r²SCAN predicts that rhombohedral SnMgBr₆ (space group R-3, #148) has a static dielectric constant ε_0 of 11.
HSE predicts that tetragonal ordered In₀.₂₅Al₀.₇₅P (space group I-42m, #121) (remark: doubtful: it includes the strain energy of another functional's geometry) has an E_form of -0.6 eV per atom.